crystal & symmetry & system & theory & result & measured \\
\hline
ZnPb$_{5}$S$_{4}$Se$_{2}$ & No. 12 & - & PBE & crystallographic density D$_{x}$ 6.982 g cm⁻³; average nearest-neighbor distance ⟨d$_{NN}$⟩ 2.699 Å; a 22.07 Å; unit-cell edge length b 4.314 Å; c lattice constant 7.239 Å; β angle of the conventional unit cell 106.7 ° & - \\
fluorite TiO2 & Fm-3m & - & r²SCAN & crystallographic density D$_{x}$ 4.816 g cm⁻³; average nearest-neighbor distance ⟨d$_{NN}$⟩ 2.076 Å; a 4.794 Å; average Ti-site bond length (8 nearest neighbors) 2.076 Å & TiO2 (rutile, P42/mnm): density 4.2 g/cm³ \\
H$_{2}$CdSnO$_{4}$ & No. 6 & - & PBEsol & crystallographic density D$_{x}$ 6.116 g cm⁻³; average nearest-neighbor distance ⟨d$_{NN}$⟩ 1.425 Å; a 4.637 Å; unit-cell edge length b 3.263 Å; c lattice constant 5.337 Å; β angle of the conventional unit cell 92.40 ° & - \\
WS$_{3}$ & No. 113 & - & PBE+D3(BJ) & crystallographic density D$_{x}$ 3.881 g cm⁻³; average nearest-neighbor distance ⟨d$_{NN}$⟩ 2.175 Å; a 11.32 Å; c lattice constant 3.739 Å; shortest W nearest-neighbor distance 2.130 Å & - \\
InWAs3 & R-3c & - & PBEsol & crystallographic density D$_{x}$ 8.175 g cm⁻³; average nearest-neighbor distance ⟨d$_{NN}$⟩ 2.535 Å; a 6.929 Å; c lattice constant 15.34 Å; average In-site bond length (11 nearest neighbors) 3.252 Å & - \\
Bi$_{2}$CuAgNi$_{4}$ & No. 6 & - & PBEsol & crystallographic density D$_{x}$ 10.95 g cm⁻³; average nearest-neighbor distance ⟨d$_{NN}$⟩ 2.465 Å; a 5.420 Å; unit-cell edge length b 3.851 Å; c lattice constant 6.542 Å; β angle of the conventional unit cell 113.7 ° & - \\
VMoSi$_{2}$ & No. 65 & - & PBE & crystallographic density D$_{x}$ 6.088 g cm⁻³; average nearest-neighbor distance ⟨d$_{NN}$⟩ 2.489 Å; a 3.290 Å; unit-cell edge length b 4.441 Å; c lattice constant 7.582 Å; average Mo-site bond length (12 nearest neighbors) 2.757 Å & - \\
In$_{2}$NSb & No. 160 & - & PBEsol & crystallographic density D$_{x}$ 6.455 g cm⁻³; average nearest-neighbor distance ⟨d$_{NN}$⟩ 2.343 Å; a 3.881 Å; c lattice constant 21.62 Å; average N-site bond length (4 nearest neighbors) 2.260 Å & - \\
Ni$_{2}$NBr & No. 187 & under 10 GPa & PBEsol & crystallographic density D$_{x}$ 7.720 g cm⁻³; average nearest-neighbor distance ⟨d$_{NN}$⟩ 2.161 Å; average N-site bond length (6 nearest neighbors) 2.025 Å & - \\
Al$_{3}$Cu & No. 166 & - & PBE & crystallographic density D$_{x}$ 3.949 g cm⁻³; average nearest-neighbor distance ⟨d$_{NN}$⟩ 2.668 Å; a 2.834 Å; c lattice constant 26.20 Å; average Cu-site bond length (6 nearest neighbors) 2.612 Å & - \\
chalcopyrite AlAgS$_{2}$ & - & - & PBEsol & crystallographic density D$_{x}$ 3.983 g cm⁻³; average nearest-neighbor distance ⟨d$_{NN}$⟩ 2.327 Å; a 5.632 Å; c lattice constant 10.46 Å; average S-site bond length (4 nearest neighbors) 2.388 Å & density 3.94 g/cm³ (chalcopyrite), a = 5.707, c = 10.28 Å (chalcopyrite, 298 K) \\
GaN & No. 194 & - & PBE & crystallographic density D$_{x}$ 6.975 g cm⁻³; average nearest-neighbor distance ⟨d$_{NN}$⟩ 2.153 Å; a 3.005 Å; c lattice constant 5.097 Å; shortest Ga nearest-neighbor distance 2.153 Å & GaN (hexagonal, P63mc): density 6.1 g/cm³ (293 K) \\